With r2SCAN meta-GGA, we obtain for ZrVW (Imma, orthorhombic) a NN V–W separation of 2.64 angstrom, a distance between nearest tungsten atoms of 2.64 angstrom and a NN Zr–W separation of 3.09 angstrom.